Crystal, Symmetry, Case, Method, Donor level below the CBM [eV], Height of the impurity acceptor level above the valence-band edge [eV], Depth of the deepest CTL from the closest band edge [eV]
TlCdCl3, Pnma, S on Cl's site, "r²SCAN+rVV10, against HSE06's band edges", 4.01, 1.14, 1.14